Computed values

Calculations on spinel O₄V₃ (constrained to the Fe₃O₄ lattice) with DFT (PBE) (remark: doubtful) yield a N(E) within ~0.4 eV of E_F of 0.768 states/eV per atom.
With PBE+D3(BJ), we obtain for Cu2AsCl (space group P-6m2) (at 4 GPa) a N(E) within ~0.4 eV of E_F of 0.269 states/eV per atom.
Calculations on Fe₇O₈ (space group R3̄m) (-4.5% [0001] uniaxial strain) with DFT-LDA yield a N(E) within ~0.4 eV of E_F of 0.876 states/eV per atom, a spin polarization near E_F of -6.18 % and a largest local spin magnetic moment μ_spin of 3.293 μB.
With DFT (PBE), we obtain for Nb₄Ru₇Ta₃ (space group P4mm) a N(E) within ~0.4 eV of E_F of 0.910 states/eV per atom.
With DFT (PBEsol), we obtain for α-Ge₂Mo (+3% [001] uniaxial strain) a N(E) within ~0.4 eV of E_F of 0.167 states/eV per atom.
With DFT (PBEsol), we obtain for Cr2SeTe (space group Amm2) (-1.5% biaxial strain in the (100) plane) a N(E) within ~0.4 eV of E_F of 0.694 states/eV per atom, a largest local spin magnetic moment μ_spin of 3.097 μB, a total energy per atom referenced to zero strain of 2.017 meV/atom and an average of the two in-plane principal stresses (tension taken as positive) of -1.052 GPa.
With r2SCAN meta-GGA, we obtain for Ni₂PtRu₂Si₁₀ (space group R3m) a N(E) within ~0.4 eV of E_F of 0.286 states/eV per atom.
Calculations on Si₇Sn₅ (space group Cm) (ε_biax = +2% in the (001) plane, all other strains zero) with r2SCAN+SOC yield a N(E) within ~0.4 eV of E_F of 0.056 states/eV per atom.
With WC, we obtain for ordered Ta₀.₅Nb₀.₅N (space group P3m1) a N(E) within ~0.4 eV of E_F of 0.192 states/eV per atom.
Calculations on Ir₃RuSi₈ (space group C2/m) with r2SCAN meta-GGA yield a N(E) within ~0.4 eV of E_F of 0.397 states/eV per atom.
Calculations on Ti3C2Si (space group P63/mmc) (+2.4% biaxial strain in the (0001) plane, other dimensions held) with DFT (PBEsol) yield a N(E) within ~0.4 eV of E_F of 0.313 states/eV per atom, a total energy per atom referenced to zero strain of 18.96 meV/atom and an average of the two in-plane principal stresses (tension taken as positive) of 10.38 GPa.
With PBE+D3(BJ), we obtain for Se₃TaTeW (space group Imm2) (remark: doubtful) a N(E) within ~0.4 eV of E_F of 0.412 states/eV per atom.
Calculations on CdMnSe₂ (space group R3̄m) (+1.5% [0001] uniaxial strain) with WC yield a N(E) within ~0.4 eV of E_F of 0.175 states/eV per atom and a largest local spin magnetic moment μ_spin of 4.296 μB.
Calculations on Si₃TiV₄ (space group I4/mcm) (ε_biax = +3% in the (001) plane, all other strains zero) with r2SCAN meta-GGA (remark: doubtful: the average over energy may be far from the value at the Fermi level itself, and can even change the other way) yield a N(E) within ~0.4 eV of E_F of 0.772 states/eV per atom.
With DFT-LDA, we obtain for Al₃CuIn₂O₈ (space group Cm) a N(E) within ~0.4 eV of E_F of 0.111 states/eV per atom and a largest local spin magnetic moment μ_spin of 0.058 μB.
Calculations on Ge₅Si₆ (space group C2/c) (under 6 GPa pressure) with TPSS yield a N(E) within ~0.4 eV of E_F of 0.389 states/eV per atom.